When orthorhombic Ta3VC4 (Cmmm) is calculated with r2SCAN, the θ_D from the mean sound velocity is 639.5 K.
When B2 LuAu (+3% biaxial strain in the (001) plane) is calculated with PBE+D3(BJ) (remark: doubtful), the strain energy is 17.48 meV/atom.
We ran PBEsol on AlB2-type YB2 and found that its D(E) averaged from about 0.2 eV below to about 0.2 eV above E_F is 0.330 states/eV per atom, its average Fermi velocity is 6.015 10⁵ m/s, its direction-averaged Drude plasma frequency is 5.275 eV, its intraband plasma frequency ω_p (E ∥ ab) is 5.492 eV, its bare c-axis plasma frequency ω_p,c is 4.811 eV and its bulk resistivity × MFP, directional mean is 11.23 10⁻¹⁶ Ω m².
We ran AM05 on trigonal HfTi2C3 (P-3m1) and found that its D(E) averaged from about 0.2 eV below to about 0.2 eV above E_F is 0.149 states/eV per atom.
We ran PBEsol on tetragonal Mg2ZnO3 (I4/mmm) (+0.75% biaxial strain in the (001) plane) and found that its calculated direct gap E_g,dir is 3.301 eV.
We ran LDA on cubic CaMgGe (F-43m) and found that its energy relative to the composition-weighted average of Mg2Ge and Ca2Ge in their Fm-3m forms is -76.79 meV/atom.
We ran GW (G0W0 from PBE) on rock-salt SrSe (Fm-3m) (-1.5% biaxial strain in the (001) plane) and found that its calculated direct gap E_g,dir is 4.019 eV. In the lab, unstrained SrSe (NaCl structure, Fm-3m) shows a smallest direct gap of 4.47 eV (2 K, at X).
When rocksalt CsH is calculated with PET-OMAD-S (machine-learned potential) (remark: without LO-TO splitting), the maximum zone-center phonon frequency (no LO-TO splitting) is 388 cm^-1.
When trigonal GaAl2P3 (P3m1) is calculated with PBEsol (remark: without LO-TO splitting), the maximum zone-center phonon frequency (no LO-TO splitting) is 441 cm^-1.
We ran PBEsol on vacancy-ordered double perovskite Cs2PbCl6 (Fm-3m) and found that its Hill-averaged Poisson ratio is 0.273, its isotropic aggregate V_P is 2.162 km s⁻¹, its v_t (polycrystal) is 1.207 km s⁻¹ and its θ_D from the mean sound velocity is 126.8 K.
When ferroelectric LiNbO3 (R3c) (at 8 GPa) is calculated with PBEsol, the change in cell volume is -5.807 %.
When B2 WMo is calculated with optB88-vdW, the D(E) averaged from about 0.2 eV below to about 0.2 eV above E_F is 0.527 states/eV per atom.
When tetragonal GeSiC2 (P-4m2) (+0.5% uniaxial strain along [001]) is calculated with PBEsol, the calculated direct gap E_g,dir is 1.765 eV.
When cubic ScPt2Ga (Fm-3m) is calculated with PET-OMat-S (machine-learned potential) (remark: without LO-TO splitting), the maximum zone-center phonon frequency (no LO-TO splitting) is 230 cm^-1.
We ran MACE-MPA-0 (machine-learned potential) on tetragonal Ti2Cd (I4/mmm) (+1.6% biaxial strain in the (001) plane, other dimensions held) (remark: without LO-TO splitting) and found that its maximum zone-center phonon frequency (no LO-TO splitting) is 260 cm^-1.
We ran PBEsol on tetragonal TiCd (P4/nmm) and found that its softest optical mode frequency at q = 0 (negative if unstable) is 64.80 cm^-1.